{"compound": "a free-standing (201) film of 8 cation layers cut from antipolar orthorhombic (Pbca) HfO2", "system": "indexed on a 10.0 × 5.2 × 5.0 Å cell, with 3 H2O taken up on each face per 74 Å² cell", "method": "r²SCAN+rVV10", "remark": "not checked against measurements; sensitive to the arrangement of H", "cation interlayer relaxation Δd_7,8 vs. bulk (counted from the higher-E_vac surface) [%]": -6.3}
{"compound": "polar o-phase (Pca21) Hf0.5Zr0.5O2 (001) film with 8 layers of metal ions and vacuum on both sides", "system": "unpassivated surfaces, lateral cell optimized, polar direction c, Hf and Zr ordered in alternate layers, areas and face polarities refer to the film as cut", "method": "r²SCAN+rVV10", "remark": "this method missed its lab check; the film left that phase as it relaxed, and what it became depends on the search", "Δd_7,8/d_bulk (cation layers counted from the positive-polarization face) [%]": 4.1}